DFT results

triclinic HgSbAsS$_{4}$ (No. 1)
functional: r2SCAN
high-frequency dielectric constant: 7.89

KIO3 (P1)
functional: r2SCAN
high-frequency dielectric constant: 3.19
lowest zone-center optical phonon frequency: 31 1/cm
top of the phonon spectrum at Γ with the LO–TO correction applied: 811 1/cm
average frequency of the IR-active modes: 107 1/cm

Li2GeO3 (Cmc21)
functional: r2SCAN
high-frequency dielectric constant: 2.86
frequency of the lowest-lying optical mode: 155 1/cm
top of the phonon spectrum at Γ with the LO–TO correction applied: 903 1/cm
Pekar factor 1/ε$_{∞}$ − 1/ε_0: 0.194

CsTl(IO3)2 (R3m)
functional: r2SCAN
high-frequency dielectric constant: 3.69
lowest zone-center optical phonon frequency: 27 1/cm
top of the phonon spectrum at Γ with the LO–TO correction applied: 799 1/cm

hexagonal beryllium difluoride (BeF$_{2}$) (No. 175)
functional: r2SCAN
high-frequency dielectric constant: 1.54

cubic Na$_{13}$Mg$_{4}$C$_{8}$O$_{24}$Cl$_{5}$ (No. 196)
functional: r2SCAN
high-frequency dielectric constant: 2.38
frequency of the lowest-lying optical mode: 69 1/cm
top of the phonon spectrum at Γ with the LO–TO correction applied: 1562 1/cm
Pekar factor 1/ε$_{∞}$ − 1/ε_0: 0.267

monoclinic RbCl$_{5}$ (No. 8)
functional: r2SCAN
high-frequency dielectric constant: 3.07

cubic AlScAc$_{2}$O$_{6}$ (No. 225)
functional: r2SCAN
high-frequency dielectric constant: 4.45

hexagonal MoCaN$_{2}$ (No. 194)
functional: r2SCAN
high-frequency dielectric constant: 13.11
lowest zone-center optical phonon frequency: 118 1/cm
top of the phonon spectrum at Γ with the LO–TO correction applied: 776 1/cm

Na2PdC2 (P-3m1)
functional: r2SCAN
high-frequency dielectric constant: 6.54
lowest zone-center optical phonon frequency: 91 1/cm
top of the phonon spectrum at Γ with the LO–TO correction applied: 1887 1/cm
Pekar factor 1/ε$_{∞}$ − 1/ε_0: 0.0587

Sr2SiS4 (P21)
functional: r2SCAN
high-frequency dielectric constant: 4.34
lowest zone-center optical phonon frequency: 53 1/cm
top of the phonon spectrum at Γ with the LO–TO correction applied: 571 1/cm
average frequency of the IR-active modes: 68 1/cm

monoclinic IrGa$_{3}$SeS$_{2}$ (No. 8)
functional: r2SCAN
high-frequency dielectric constant: 10.39

orthorhombic SnZrSe$_{4}$ (No. 36)
functional: r2SCAN
high-frequency dielectric constant: 8.71

orthorhombic HfBeF$_{6}$ (No. 63)
functional: r2SCAN
high-frequency dielectric constant: 2.04
lowest zone-center optical phonon frequency: -73 1/cm
top of the phonon spectrum at Γ with the LO–TO correction applied: 951 1/cm

hexagonal rubidium hexafluoroplumbate(IV) (Rb$_{2}$PbF$_{6}$) (No. 186)
functional: r2SCAN
high-frequency dielectric constant: 2.20
lowest zone-center optical phonon frequency: -15 1/cm
top of the phonon spectrum at Γ with the LO–TO correction applied: 515 1/cm

BiHfSbO6 (P312)
functional: r2SCAN
high-frequency dielectric constant: 4.75
frequency of the lowest-lying optical mode: 86 1/cm
top of the phonon spectrum at Γ with the LO–TO correction applied: 674 1/cm

tetragonal Ga$_{2}$MgTe$_{4}$ (No. 82)
functional: r2SCAN
high-frequency dielectric constant: 7.73

monoclinic Be$_{2}$Li$_{2}$O$_{3}$ (No. 12)
functional: r2SCAN
high-frequency dielectric constant: 2.70
frequency of the lowest-lying optical mode: 232 1/cm
top of the phonon spectrum at Γ with the LO–TO correction applied: 1069 1/cm
Pekar factor 1/ε$_{∞}$ − 1/ε_0: 0.262

cubic ordered Ba$_{0.75}$Ca$_{0.25}$Br$_{2}$ (No. 215)
functional: r2SCAN
high-frequency dielectric constant: 3.14

cubic PtBa$_{4}$S$_{3}$ (No. 221)
functional: r2SCAN
high-frequency dielectric constant: 5.51
frequency of the lowest-lying optical mode: 48 1/cm
top of the phonon spectrum at Γ with the LO–TO correction applied: 228 1/cm
largest principal refractive index: 2.35
⟨Z*⟩(Pt): -2.24 e

monoclinic PbNiC$_{4}$N$_{4}$ (No. 13)
functional: r2SCAN
high-frequency dielectric constant: 3.57

monoclinic boric oxide (B$_{2}$O$_{3}$) (No. 5)
functional: r2SCAN
high-frequency dielectric constant: 2.35

tetragonal PaLuO$_{4}$ (No. 123)
functional: r2SCAN
high-frequency dielectric constant: 5.08
lowest zone-center optical phonon frequency: 113 1/cm
top of the phonon spectrum at Γ with the LO–TO correction applied: 638 1/cm
average frequency of the IR-active modes: 260 1/cm

orthorhombic SnTiO$_{4}$ (No. 35)
functional: r2SCAN
high-frequency dielectric constant: 5.06
lowest zone-center optical phonon frequency: 133 1/cm
top of the phonon spectrum at Γ with the LO–TO correction applied: 804 1/cm